Simulation summary

Compound & Space group & Method & Result \\
\hline
HoY3(0001) surface & P63/mmc, no. 194 & r2SCAN & surface energy γ 0.99 J/m^2 \\
Sm2Ta3O8S2 & Pnnm, no. 58 & r2SCAN & bulk modulus K 158 GPa \\